crystal; system; theory; remark; result
amorphous In-Ga-O with In:Ga = 1:5; O atom (bonded to 1 In and 2 Ga at 1.86 to 2.22 Å), defect-free, quenched sample 6; r2SCAN with semicore states; "such values missed their lab check; a learned potential made the glass"; ¹⁷O NMR quadrupolar coupling parameter C_Q 4.85 MHz
a-In–Ga–Zn–O with cation ratio In:Ga:Zn = 4:1:1; "O atom (bonded to 2 In and 2 Ga; 2.70 Å from the defect) at an O vacancy holding two H (charge 0; as two H on metals; the missing O was bonded to 4 In; nearest metals In at 2.1 Å, In at 2.2 Å, In at 2.3 Å, In at 2.4 Å and Ga at 3.2 Å)"; r2SCAN; "such values missed their lab check; a learned potential made the glass"; "¹⁷O NMR quadrupolar coupling parameter C_Q 4.11 MHz; EFG asymmetry parameter η 0.53"
amorphous InGaZnO4; "O atom (bonded to 1 Ga and 2 Zn; 2.70 Å from the defect) at interstitial H (charge +1; as a hydroxyl; nearest metals Ga at 2.6 Å, In at 2.7 Å, In at 2.7 Å, Ga at 3.0 Å and Zn at 3.4 Å)"; HSE06 on r2SCAN geometries; "such values missed their lab check; a learned potential made the glass; includes a lasting rearrangement of the glass"; ¹⁷O NMR quadrupolar coupling parameter C_Q 6.39 MHz
amorphous In-Ga-O with In:Ga = 2:1; "O atom (bonded to 2 In and 2 Ga; 3.07 Å from the defect) at an O vacancy (charge 0; the missing O was bonded to 4 In; nearest metals In at 1.7 Å, In at 1.9 Å, In at 2.3 Å, In at 2.4 Å and Ga at 3.5 Å)"; HSE06 on r2SCAN geometries; "such values missed their lab check; a learned potential made the glass; it may ionize in a larger cell"; ¹⁷O NMR quadrupolar coupling parameter C_Q 2.34 MHz